Pb2Sn2Te3Se (space group Cm); PBEsol; formation energy from the elements -0.36 eV/atom